Simulation summary

We ran hybrid DFT (HSE06) on Fe substituting for Al in Ca4Al6O13 (space group I-43m) (1 in 12) (remark: doubtful: two programs disagree under PBEsol) and found that its substitution energy E_sub is 3.85 eV.
We ran hybrid DFT (HSE06) on the La_Sr defect (15-fold site) in monoclinic Ga4Ir2Sr3 (space group C2/m) (1/12 substitution) and found that its substitution energy E_sub is -0.92 eV.
When the Cd_Mg defect in hexagonal Au2YMg (space group P63/mmc) (1/8 substitution) is calculated with mBEEF (remark: doubtful: it includes the strain energy of another functional's geometry), the substitution energy E_sub is 0.57 eV.
When the N_S defect (site 2 of 2) in trigonal W3TaS2Se6 (space group P3m1) (1/6 substitution) is calculated with DFT (LDA) (remark: doubtful: it includes the strain energy of another functional's geometry), the substitution energy E_sub is 1.36 eV.